Computed values

Zr2TiSiO8 (space group Pm) was studied in PBEsol, where its electron effective mass equals 4.05 electron masses.
A thin film exposing the (101) face of CdO (about 10 Å thick) was studied in HSE06, where its ionization energy equals 6.57 eV.
Within r²SCAN+D3(BJ), ZrSnSe4 (space group Pmn21) is found to have a computed band gap of 0.00 eV.
The neutral point defect Ti<sub>Ga</sub> in Ti<sub>2</sub>Ga (space group I4/mmm, #139) (27-atom cell, Ga-rich) was studied in HSE06 (remark: doubtful: it includes the strain energy of another functional's geometry), where its formation energy equals 1.89 eV.
Within r2SCAN, the SrRu<sub>2</sub>Ge<sub>2</sub>(001) surface (space group Fddd, #70) (9.7 Å film) is found to have a surface energy of 2.14 J/m².
Within HSE06, an isolated sheet of Sn<sub>2</sub>HfSiO<sub>6</sub> (space group R3, #146) (3 layers) (remark: doubtful) is found to have an ionization energy of 5.01 eV.
Within LDA, a sheet of Sb4S2SeTe3 (space group Cm) (1 layer) is found to have a hole mass (harmonic mean over directions) of 0.655 m_e.
the MgSnCoF<sub>6</sub>(11-20) surface (space group P312, #149) (8.0 Å film) was studied in HISS, where its largest spin moment on one atom equals 2.736 μB.
Within mBJ, Pb4Sn2Te5Se (space group C2/m) (remark: doubtful) is found to have an electron effective mass of 0.17 electron masses.
Within HSE06, the neutral point defect V<sub>Cd</sub> in Fr<sub>2</sub>CdSe<sub>2</sub> (space group Ibam, #72) (30-atom cell) is found to have a computed widest gap near the Fermi level of 1.838 eV, a computed gap between filled and empty levels of 0.423 eV, a net spin moment of the cell of 2 μB and a largest spin moment on one atom of 0.368 μB.
The point defect Pd<sub>Pt</sub> in Pt<sub>2</sub>CuAl<sub>3</sub> (space group P-4m2, #115) (1 in 8) was studied in vdW-DF2, where its density of states within about 0.4 eV of the Fermi level equals 0.418 states/eV per atom.
the Ba<sub>2</sub>CoN<sub>2</sub>(001) surface (space group I4/mmm, #139) (12.7 Å film) was studied in HSE06 (remark: doubtful), where its computed band gap equals 0.89 eV.
Within HSE06, La<sub>2</sub>PdSi<sub>3</sub> (space group Fmmm, #69) is found to have a density of states within about 0.4 eV of the Fermi level of 0.387 states/eV per atom.
Within PET-OMat-S (machine-learned potential), AuCu<sub>4</sub> (space group I4/mmm, #139) is found to have an elastic constant C44 of 70.25 GPa, a Poisson's ratio (Hill average) of 0.404, a longitudinal speed of sound in a polycrystal of 3.944 km/s, a transverse speed of sound in a polycrystal of 1.583 km/s and an elastic Debye temperature of 226.5 K.
PdNb<sub>2</sub>S<sub>6</sub> (space group C2/m, #12) was studied in optB88-vdW (remark: doubtful: it includes the strain energy of another functional's geometry), where its formation energy equals -1.01 eV per atom.
As substituting for S (next to 4 Zn) in Cd2Zn3S5 (space group Cm) (1 in 15) was studied in r2SCAN, where its computed gap between filled and empty levels equals 0.000 eV.
Within r2SCAN, the neutral point defect O<sub>i</sub> in ordered Mg<sub>0.4</sub>Hg<sub>0.2</sub>Zn<sub>0.4</sub>Se (space group Cm, #8) (30-atom cell) is found to have a largest shift of a host atom of 0.653 Å.
the CaBe2Ge2-type CeNi<sub>2</sub>As<sub>2</sub>(100) surface (6.3 Å film) was studied in MACE-MPA-0 (machine-learned potential), where its surface energy equals 0.95 J/m².
The (100) surface of SrNiAs2 (space group Cmcm) (8.7 Å film) was studied in HSE06, where its density of states within about 0.2 eV of the Fermi level equals 0.326 states/eV per atom.
Within PBEsol, the SrVO<sub>3</sub>(010) surface (space group P2<sub>1</sub>/m, #11) (5.9 Å film) is found to have a largest spin moment on one atom of 0.814 μB.
The point defect Ba<sub>Cs</sub> in Cs<sub>2</sub>PdHgCl<sub>6</sub> (space group I4/mmm, #139) (1 in 6) was studied in HSE06, where its computed widest gap near the Fermi level equals 1.823 eV and its computed gap between filled and empty levels equals 0.000 eV.
the elpasolite K<sub>2</sub>NaCrF<sub>6</sub>(110) surface (11.7 Å film) was studied in N12, where its magnetic moment equals 0.30 μB per atom.
the WMo<sub>2</sub>Ge<sub>6</sub>(010) surface (space group Immm, #71) (8.2 Å film) was studied in r2SCAN, where its work function equals 4.54 eV.
The neutral point defect La<sub>Rh</sub> in La<sub>2</sub>Rh<sub>3</sub>Zn (space group R-3m, #166) (24-atom cell, from the pure elements) was studied in BEEF-vdW (remark: doubtful: it includes the strain energy of another functional's geometry), where its formation energy equals 3.55 eV.
Within PET-MAD-S 1.6 (machine-learned potential), Hf<sub>6</sub>N<sub>5</sub> (space group C2/m, #12) is found to have a shear modulus (Hill average) of 137.0 GPa, a Young's modulus (Hill average) of 340.3 GPa, a Poisson's ratio (Hill average) of 0.242, a longitudinal speed of sound in a polycrystal of 5.426 km/s, a transverse speed of sound in a polycrystal of 3.166 km/s and an elastic Debye temperature of 449.2 K.
The point defect Cd<sub>Lu</sub> in beta-Lu<sub>2</sub>Si<sub>2</sub>O<sub>7</sub> (1 in 6) was studied in r²SCAN+D3(BJ), where its net spin moment of the cell equals 1 μB and its largest spin moment on one atom equals 0.172 μB.
Within HISS, the Pd<sub>2</sub>NiF<sub>8</sub>(100) surface (space group C2/m, #12) (4.5 Å film) (remark: not the ground state; doubtful) is found to have a magnetic moment of 0.18 μB per atom.
Within HSE12s+SOC, the Li<sub>2</sub>MgIn(110) surface (space group Fm-3m, #225) (14.1 Å film) is found to have a work function of 3.79 eV.
A neutral vanadium antisite on the tantalum site (site 2 of 2) in Ta<sub>3</sub>VN<sub>4</sub> (space group P-6m2, #187) (32-atom cell, from the pure elements) was studied in r²SCAN+rVV10 (remark: doubtful: it includes the strain energy of another functional's geometry), where its formation energy equals 0.08 eV.
The point defect Ni<sub>W</sub> in triclinic CuWO<sub>4</sub> (1 in 4) was studied in r2SCAN (remark: not the ground state), where its net spin moment of the cell equals 3.994 μB and its largest spin moment on one atom equals 0.864 μB.
the TiTe<sub>4</sub>(110) surface (space group P4/mcc, #124) (9.1 Å film) was studied in HSE06 (remark: doubtful: it includes the strain energy of another functional's geometry), where its surface energy equals 0.02 J/m².
Within r²SCAN+D4+SOC, an isolated sheet of CuBi (space group Pmma, #51) (2 layers) is found to have a cleavage energy of 0.39 J/m².